tetragonal Cu2S, temperature: 150 / Boltzmann equation in r2SCAN / average lattice thermal conductivity at 150 K from the Boltzmann transport equation with r2SCAN 2.14 W/(m·K) / lowest directional κL at 150 K (r2SCAN, phonon BTE) 1.68 W/(m·K) / κL anisotropy (max/min) at 150 K from the r²SCAN phonon BTE 1.41 / average phonon broadening relative to mode frequency at 150 K from the BTE with the r2SCAN functional 2.58 % / fraction of the phonon thermal conductivity carried by interband tunneling at 150 K (r2SCAN BTE) 6.70 %